Simulation summary

* tetragonal LaIrGa3 [I4mm, tetragonal]: DFT (r2SCAN) mean atomic volume 19.9 Å3/atom
* chalcopyrite magnesium germanium arsenide: PET-OMat-S+D3(BJ) (machine-learned potential) mean atomic volume 24.6 Å3/atom
* trigonal TiPtS4 [P-3m1, trigonal], neutral S antisite on the Pt site (SPt), 36-atom cell: HSE12s theoretical widest DOS gap near the Fermi level E_F 0.334 eV, theoretical highest occupied to lowest unoccupied eigenvalue gap 0.334 eV
* (101)-oriented tetragonal K2OsO2Cl4 surface [I4/mmm, tetragonal], 10.8 Å film: DFT-PBEsol conduction band minimum below the vacuum level 4.37 eV
* Ta4Cr, slab model of the (100) surface, about 7 Å thick ({210} on the underlying cubic axes), with Nb for the outermost Ta: hybrid DFT (HSE06) density of electronic states g(E) within roughly 0.2 eV on either side of the Fermi level 0.768 states/eV per atom
* (100)-oriented cubic Rb2MnHgCl6 surface [Fm-3m, cubic], 10.8 Å film: DFT (LDA) (remark: not the ground state) conduction band minimum below the vacuum level 5.10 eV
* K8Na4P2BiSb [Imm2]: MGGAC theoretical VBM–CBM gap 1.02 eV
* NaCaP [F-43m], (110) surface, 14.2 Å film: r²SCAN+D3(BJ) surface energy γ 0.80 J/m2